ScLuO3 in R3c by r2SCAN => density 7.10 g/cm3, decomposition energy (negative if stable) 39 meV/atom, cohesive energy of the solid 7.20 eV per atom
PbRhLa in P-62m by r2SCAN => density 10.35 g/cm3, cohesive energy of the solid 4.83 eV per atom, density of states at the Fermi energy 0.95 per eV per atom